Al₃In intermetallic in I4/mmm, biaxially strained by +2% in the (001) plane, cell otherwise fixed by PET-OMat-S (machine-learned potential) → total energy per atom referenced to zero strain 5.932 meV per atom, avg. in-plane stress (+ = tension) 2.214 GPa
scandium aluminum nitride (Sc₅Al₃N₈) in R-3m, -3% strain applied along the [1-100] axis by SevenNet-l3i5+D3(BJ) (machine-learned potential) → total energy per atom referenced to zero strain 9.204 meV per atom, uniaxial stress (tension positive) -10.27 GPa
Hf3NbO8 in Amm2, -1% uniaxial strain along [010] by DFT (PBEsol) → total energy per atom referenced to zero strain 0.900 meV per atom, uniaxial stress (tension positive) -2.544 GPa
hafnium tin platinum selenide (HfSnPtSe₆) in P3m1, -1% strain applied along the [1-100] axis by DFT-LDA → total energy per atom referenced to zero strain 0.760 meV per atom, uniaxial stress (tension positive) -1.081 GPa
yttrium scandium nitride (YSc₄N₅) in Immm, under biaxial strain of -0.8% in the (001) plane by DFT (PBEsol) → total energy per atom referenced to zero strain 2.308 meV per atom, avg. in-plane stress (+ = tension) -3.739 GPa
β-Ti₃Au, biaxially strained by +1.6% in the (001) plane, cell otherwise fixed by PET-MAD-S 1.6 (machine-learned potential) → total energy per atom referenced to zero strain 8.496 meV per atom, avg. in-plane stress (+ = tension) 5.029 GPa
Tl2O, sheet, +1.5% biaxial strain in its plane by DFT (PBE) → total energy per atom referenced to zero strain 1.977 meV per atom, mean in-plane 2D stress (positive = tensile) 0.547 N/m
hafnium tungsten oxide (HfWO₄) in P2₁, under biaxial strain of +1.5% in the (001) plane by DFT (PBE) → total energy per atom referenced to zero strain 4.391 meV per atom, avg. in-plane stress (+ = tension) 4.465 GPa
scandium tantalum chloride (ScTaCl₈) in P2, biaxially strained by +2% in the (001) plane, cell otherwise fixed by PBE+D3(BJ) → total energy per atom referenced to zero strain 2.225 meV per atom, avg. in-plane stress (+ = tension) 0.622 GPa
zincblende AlP in F-43m, under biaxial strain of -0.8% in the (001) plane by GFN1-xTB (tight binding) → total energy per atom referenced to zero strain 0.890 meV per atom, avg. in-plane stress (+ = tension) -0.843 GPa
zinc-blende GaSb in F-43m, +2.4% biaxial strain in the (110) plane, other dimensions held by MACE-MPA-0+D3(BJ) (machine-learned potential) → total energy per atom referenced to zero strain 12.69 meV per atom, avg. in-plane stress (+ = tension) 2.805 GPa
Al2 As1 Sb1 in R3m, biaxially strained by +2.4% in the (10-10) plane, cell otherwise fixed by DFT (PBEsol) → total energy per atom referenced to zero strain 12.92 meV per atom, avg. in-plane stress (+ = tension) 3.192 GPa